Task: estimate the HSE06 result for Hg substituting for Ga in Ca3GaO (space group Pm-3m) (1 in 7).
Answer: substitutional energy -0.24 eV

Task: estimate the r²SCAN result for the (0001) surface of Pt2Au (space group P-3m1) (7.0 Å film) (remark: doubtful).
Answer: electronic density of states near the Fermi level (within about 0.2 eV) 1.163 states/eV per atom

Task: estimate the r²SCAN result for C$_{4}$Ga$_{3}$O$_{4}$ScY$_{4}$ (space group Pm, monoclinic).
Answer: theoretical density 5.322 g cm⁻³, average nearest-neighbor distance 2.104 Å, cell length a 6.026 Å, lattice parameter b 3.497 Å, lattice constant c 10.90 Å and conventional-cell β 101.2 °

Q: What does HSE06 give for Ni$_{3}$Si$_{4}$Ti$_{2}$(11-20) (space group P-3m1, trigonal) (5.7 Å film)?
A: The electronic density of states near the Fermi level (within about 0.2 eV) is 0.339 states/eV per atom.